Computed values

We ran GGA-PBEsol on a native Si interstitial in iridium monosilicide in Pnma (remark: the same calculation in r2SCAN missed its lab check on diffusion in compounds; the perfect crystal would probably distort at 0 K; the crystal distorts easily, so it may depend on the cell) and found that its migration barrier (along b) is 0.51 eV and its migration barrier (along c) is 0.51 eV.
When interstitial Ru diffusion in sinoite (disilicon dinitride oxide) (path: the lowest for long-range travel along one line, charge +1) is calculated with GGA-PBEsol (remark: not checked against measurements), the migration barrier is 0.59 eV.
We ran RPBE on diffusion of the Mo self-interstitial along the coincidence interface of tetragonal MoSi2(110) with TiN(001) (commensurate 6:12 interface supercell, rotated 1.7°, TiN strained 2.7%/-3.8%) (remark: the same calculation in r2SCAN missed its lab check; an idealized interface; the defect's lowest form includes an antisite, and might come apart; a path might leave an antisite behind) and found that its migration barrier (along [-111]) is 2.45 eV, its migration barrier (in the plane, perpendicular to [-111]) is 2.45 eV, its migration barrier in the easiest direction minus the bulk's is 1.19 eV and its migration barrier in the easiest direction minus the bulk's, plus the segregation energy is -5.16 eV.
When the homoepitaxial Cu adatom on fcc Cu(110) (bigger slab supercell, 160 atomic sites, without reconstruction) is calculated with GGA-PBEsol (remark: the same calculation in r2SCAN missed its lab check), the migration barrier (along [-110]) is 0.31 eV and the migration barrier (across [-110]) is 0.37 eV.